Compound & Case & Functional & Remark & Static dielectric constant perpendicular to c at fixed strain & Static k value along c at fixed strain \\
\hline
wurtzite AlN with Ti on 4.17% of the cation sites and C on 4.17% of the anion sites & no applied stress, one SQS realization with cell contents Al46Ti2C2N46 & PBEsol & - & 8.64 & 10.77 \\
wurtzite ZnO alloyed with Be at 8.33% of the cation sites & no applied stress, one SQS realization with cell contents Zn44Be4O48 & LDA & not checked against measurements & 9.05 & 9.81 \\
wurtzite Al0.75Sc0.25N alloyed with Lu at 4.17% of the cation sites & no applied stress, one SQS realization with cell contents Al34Sc12Lu2N48 & HSE06 & - & 9.09 & 12.22 \\
wurtzite GaN alloyed with In at 4.17% of the cation sites & no applied stress, one SQS realization with cell contents Ga46In2N48 & r²SCAN+rVV10 & not checked against measurements & 9.69 & 10.70 \\